Calculated properties

| Compound | Space group | System | Theory | Result |
|---|---|---|---|---|
| As₂Te₃ | P6₃cm | (112̄0) slab | r2SCAN+rVV10 | surface energy 0.28 J/m2 |
| K₄BN₂Cl | C2/m | - | DFT (r2SCAN) | magnetic moment 0.00 μB/atom |
| TaOsB | Pmma | - | DFT (r2SCAN) | formation energy -0.60 eV/atom |
| Ca₂MgS₃ | C2/m | - | DFT (r2SCAN) | magnetic moment 0.00 μB/atom |
| Mn₂VO₅ | C2/c | - | r2SCAN+U | calculated least direct gap 0.98 eV |
| Ti₆C | R3̄ | (101̄1) slab | DFT (r2SCAN) | surface energy 2.04 J/m2 |
| RbAgF3 | Pm-3m | u: 5.5, double counting: following, kelvin: 600 | PBEsol+DMFT at 600 K with U = 5.5 eV, paramagnetic | paramagnet's gap by DMFT 1.2 eV; paramagnet's largest lasting local moment along one axis by DMFT 0.90 μB; largest instantaneous local moment along one axis by DMFT 0.94 μB |
| Co3Ni | Pm-3m | - | DFT (r2SCAN) | density 9.14 g/cm³; energy above competing phases 14 meV/atom; cohesive energy 4.72 eV/atom; states at Fermi level 0.73 per eV per atom |